* Fe2PtNi5 (Pmmm): SevenNet-0 (machine-learned potential) GH 54.03 GPa, VRH Young's modulus 147.6 GPa, Poisson's ratio (Voigt–Reuss–Hill average) 0.365, vL (polycrystal) 4.877 km s⁻¹, polycrystalline shear wave velocity 2.246 km s⁻¹, Debye temperature from elastic constants 332.5 K
* tetragonal PbBi₂Ca (P4/mmm), lattice parameters set to LaBi₂Pb values: PET-OMat-S (machine-learned potential) GH 8.89 GPa, VRH Young's modulus 24.70 GPa, elastic constant C11 44.15 GPa, elastic constant C12 35.25 GPa, elastic constant C13 31.76 GPa, elastic constant C33 50.34 GPa
* monoclinic NiPdPt₂Si₄ (Pm): PET-OMat-S (machine-learned potential) GH 60.29 GPa, VRH Young's modulus 160.9 GPa, Poisson's ratio (Voigt–Reuss–Hill average) 0.335, vL (polycrystal) 5.035 km s⁻¹, polycrystalline shear wave velocity 2.510 km s⁻¹, Debye temperature from elastic constants 344.0 K
* Ba2SnRuO6 (C2/m): MACE-MPA-0 (machine-learned potential) GH 56.08 GPa, VRH Young's modulus 145.2 GPa, Poisson's ratio (Voigt–Reuss–Hill average) 0.294, vL (polycrystal) 5.349 km s⁻¹, polycrystalline shear wave velocity 2.886 km s⁻¹, Debye temperature from elastic constants 392.8 K